DFT results

Q: What does r2SCAN meta-GGA give for V_Ga near the SiO₂/(1-100)-oriented GaN interface (1.5-Å depth into GaN relative to interface 2, bonded to 4 N atoms) (remark: one site in one model; the defect moves or rebonds away from this site; the same calculation in HSE06 missed its lab check)?
A: The Fermi level position above the GaN VBM where the stable charge state changes between +3 and +1 is 0.13 eV and the Fermi level position above the GaN VBM where the stable charge state changes between +1 and 0 is 0.10 eV.

Task: estimate the rev-vdW-DF2 result for an ordered monolayer of the silanetriol C11H24O3Si (O-H* + R-Si(OH)3 → O-Si(OH)2R* + H2O, R = undec-10-enyl) on β-Si₃N₄(0001) surface with 6.0 OH/nm² and 6.0 NH/nm² (2-molecule cell, 4 molecules/nm²) (remark: the silanes aren't cross-linked).
Answer: number of gauche defects in the tails 0 per cell, average number of bonds to the surface 1 per molecule and average distance from the adsorbate's Si to the surface O atoms it is bonded to 1.65 Å